| Compound | Space group | System | Method | Remark | Result |
|---|---|---|---|---|---|
| Zn$_{5}$AgPt$_{4}$ | P4/mmm | (1 1 0) surface plane, 8.0 Å thick | HSE | - | density of states within about 0.2 eV of the Fermi level 0.269 states/eV per atom |
| Nb2WCrC2 | P4mm | (110) surface, 8.9 Å film | HISS | doubtful: it includes the strain energy of another functional's geometry | surface energy 2.5 J/m2 |
| Sn$_{3}$Pt$_{2}$ | P6$_{3}$/mmc | Cu substituting for Pt (CuPt), 8.33% Cu doping | r²SCAN+SOC | - | density of states within about 0.4 eV of the Fermi level 0.297 states/eV per atom |
| Zr$_{2}$YCa$_{3}$N$_{6}$ | C2/m | (0 1 0) surface plane, 10.0 Å thick | PET-MAD-S 1.6 (machine-learned potential) | - | surface energy 2.2 J/m2 |
| Na2Li2HfO4 | C2/m | (001) surface, 6.1 Å film | vdW-DF2 | doubtful: it includes the strain energy of another functional's geometry | surface energy 0.6 J/m2 |
| Nb$_{2}$Hf$_{2}$CN$_{2}$ | Imm2 | (0 1 0) surface plane, 8.9 Å thick | r²SCAN | - | density of states within about 0.2 eV of the Fermi level 0.409 states/eV per atom |
| AuZr$_{4}$As | P4/mcc | (1 0 1) surface plane, 6.3 Å thick | LDA | - | computed band gap 0.0 eV |
| ordered In0.5Al0.25Ga0.25S0.75Se0.25 | - | ultrathin sheet | GGA-PBEsol | doubtful | ionization energy 6.3 eV |
| double perovskite CaHe$_{2}$ZrF$_{6}$ | - | - | PET-MAD-S 1.6+D3(BJ) (machine-learned potential) | without LO-TO splitting | highest zone-center phonon frequency 580 cm-1 |
| InLa$_{4}$Te$_{3}$ | I4/mmm | (1 0 0) surface plane, 6.4 Å thick | GGA-PBEsol | - | density of states within about 0.2 eV of the Fermi level 0.639 states/eV per atom |
| Pd$_{3}$MnMg$_{2}$ | P$\bar{3}$m1 | (10$\bar{1}$0) surface plane, 3.8 Å thick | HSE | not the ground state | net magnetic moment 0.8 μB/atom |
| Cu$_{2}$BaO$_{3}$ | P2/m | - | HSE | - | computed band gap 0.0 eV |